Calculated properties

* amorphous HfO2 with 6.7 F/nm², reaction Hf* + CO(g) → Hf(CO)* at a top Hf atom (originally bonded to 5 F and 1 O), 1.19 nm² surface cell: r²SCAN+rVV10 (remark: not checked against measurements; a state may be metastable; one patch of a glass that a learned potential made; the surface is metastable, as it has a lower form) ΔE_uptake of the ligand -0.42 eV